formula  case  method  remark  result
(0001) slab in vacuum with 6 cation layers cleaved from bulk wurtzite AlN (space group P6_3mc)  2×2 supercell, 2 NH2⁻ adsorbed on the positive surface and as many H⁺ on the negative surface per 33 Å² cell  LDA on r2SCAN+rVV10 geometries  not checked against measurements; unsure, as the film's gap is nearly or fully closed in r2SCAN+rVV10; includes the effect of the field from its faces' net charge  surface excess energy per unit area relative to the parent crystal and gaseous NH3 at 0 K, averaged over both sides 1.201 J m⁻²; energy relative to bulk wurtzite (P63mc) and isolated NH3 at 0 K 208.1 meV per cation; formation energy per pair of surface charges from the clean film and NH3 (negative when energetically favoured) -5.221 eV
gas-phase dissociative ionization e⁻ + InMe2(NSi2H6) → InMe2⁺ + NSi2H6 + 2 e⁻  -  ωB97M-V//ωB97X-D3(BJ)  not checked against measurements  0 K thermochemical threshold energy 9.52 eV